We ran r2SCAN meta-GGA on Zr at the Σ3 (112)[1-10] symmetric tilt grain boundary in bcc W (one solute atom per 0.74 nm²) (remark: this method missed its lab check) and found that its minimum segregation energy over all sites, relative to a substitutional site in bulk W (negative if bound) is -0.07 eV. We ran r2SCAN meta-GGA on P at the coincidence interface of W(001) with TiN(001) (one solute atom per 0.80 nm², matched at 8:9 surface cells, rotated by 45°, TiN strained by -0.2% and -0.2%) (remark: not checked against measurements; an idealized interface, with no sites tried inside the TiN) and found that its minimum segregation energy over all sites, relative to a substitutional site in bulk W (negative if bound) is -3.31 eV.